First-principles data

Crystal	Symmetry	System	Method	Migration barrier for interstitial H in all three directions, by a learned potential [eV]
orthorhombic perovskite LaVO$_{3}$	-	ion: H, by: interstitial, directions: 3	a learned potential (on structures that it relaxed and DFT didn't)	0.49
spinel ZnFe$_{2}$O$_{4}$	Fd-3m	ion: H, by: interstitial, directions: 3	a learned potential (on structures that it relaxed and DFT didn't)	0.43
tetragonal LiGaO$_{2}$	I4$_{1}$/amd	ion: H, by: interstitial, directions: 3	a learned potential (on structures that it relaxed and DFT didn't)	0.70